{"compound": "non-crystalline InGaZnO₄ formed by cooling at 270 kelvin per picosecond", "system": "O atom (bonded to 2 In, 1 Ga and 1 Zn; 3.82 Å from the defect) at interstitial H (charge -1; as a hydroxyl; nearest metals Ga at 2.5 Å, Ga at 2.6 Å, Zn at 2.6 Å, In at 2.7 Å and Ga at 2.8 Å)", "method": "HSE06 on r²SCAN geometries", "remark": "such values missed their lab check; a learned potential made the glass; it may ionize in a larger cell; metals trap two of the electrons, and in HSE06 such forms are almost never as stable as charge +1; includes a lasting rearrangement of the glass", "¹⁷O C_Q [MHz]": -2.57}